DFT results

Compound & Symmetry & System & Theory & Remark & d$_{NN}$(Au–Si) at q = -1 [Å] \\
\hline
O4 Si1 Zr1 & #141 & Au$_{\mathrm{i}}$ & HSE & the guest may have taken a host atom's site & 2.29 \\